Task: estimate the HSE result for a neutral V(Se) center in Cd3Zn3S4Se2 in P-4m2 (24-atom cell, μ_i = μ_i(pure element)) (remark: doubtful: it includes the strain energy of another functional's geometry).
Answer: energy of formation 2.96 eV

Q: What does GGA-PBEsol give for a neutral Ca vacancy (next to 3 Al, 6 Ca and 5 Mg) in Ca3Mg2Al in Cmmm (36-atom cell, from the pure elements) (remark: doubtful)?
A: The energy of formation is 1.40 eV.